{"formula": "IrPd3As8", "sg": "R-3", "xc": "r²SCAN", "remark": "metallic, and in good metals electrons carry most of the heat", "K/μ": 2.32, "P-wave velocity VP [km s⁻¹]": 4.95, "vt [km s⁻¹]": 2.59, "Debye velocity [km s⁻¹]": 2.89, "Debye temperature (ΘD) [K]": 328, "κ_min [W/m-K]": 0.82}
{"formula": "orthorhombic ordered Ba0.5Sr1.5In", "sg": "Pmc21, no. 26", "xc": "r²SCAN", "remark": "metallic, and in good metals electrons carry most of the heat", "K/μ": 1.92, "P-wave velocity VP [km s⁻¹]": 2.83, "vt [km s⁻¹]": 1.57, "Debye velocity [km s⁻¹]": 1.75, "Debye temperature (ΘD) [K]": 151, "κ_min [W/m-K]": 0.28}
{"formula": "orthorhombic Fe-Rh-Ir compound Fe3Rh2Ir3", "sg": "Pmmm, no. 47", "xc": "r²SCAN", "remark": "metallic, and in good metals electrons carry most of the heat", "K/μ": 1.99, "P-wave velocity VP [km s⁻¹]": 5.39, "vt [km s⁻¹]": 2.96, "Debye velocity [km s⁻¹]": 3.30, "Debye temperature (ΘD) [K]": 413, "κ_min [W/m-K]": 1.1}
{"formula": "orthorhombic niobium oxyphosphate", "sg": "Pnma, no. 62", "xc": "r²SCAN", "K/μ": 2.50, "P-wave velocity VP [km s⁻¹]": 8.35, "vt [km s⁻¹]": 4.26, "Debye velocity [km s⁻¹]": 4.78, "Debye temperature (ΘD) [K]": 581, "κ_min [W/m-K]": 1.6}
{"formula": "rhombohedral SrCrTi(PO4)3", "sg": "R3c, no. 161", "xc": "r²SCAN+U", "K/μ": 2.31, "P-wave velocity VP [km s⁻¹]": 7.97, "vt [km s⁻¹]": 4.18, "Debye velocity [km s⁻¹]": 4.67, "Debye temperature (ΘD) [K]": 592, "κ_min [W/m-K]": 1.6}
{"formula": "tetragonal Mn-Sn compound MnSn4", "sg": "I4/mmm, no. 139", "xc": "r²SCAN", "remark": "metallic, and in good metals electrons carry most of the heat", "K/μ": 2.14, "P-wave velocity VP [km s⁻¹]": 3.58, "vt [km s⁻¹]": 1.92, "Debye velocity [km s⁻¹]": 2.14, "Debye temperature (ΘD) [K]": 217, "κ_min [W/m-K]": 0.48}
{"formula": "tetragonal PdGaRhO6 (palladium gallium rhodium oxide)", "sg": "P42nm, no. 102", "xc": "r²SCAN", "K/μ": 2.48, "P-wave velocity VP [km s⁻¹]": 7.27, "vt [km s⁻¹]": 3.73, "Debye velocity [km s⁻¹]": 4.17, "Debye temperature (ΘD) [K]": 570, "κ_min [W/m-K]": 1.7}
{"formula": "tetragonal Ba2Au3GaSb4 (barium gold gallium antimonide)", "sg": "P-4m2, no. 115", "xc": "r²SCAN+rVV10", "remark": "metallic, and in good metals electrons carry most of the heat", "K/μ": 3.23, "P-wave velocity VP [km s⁻¹]": 3.25, "vt [km s⁻¹]": 1.52, "Debye velocity [km s⁻¹]": 1.71, "Debye temperature (ΘD) [K]": 170, "κ_min [W/m-K]": 0.39}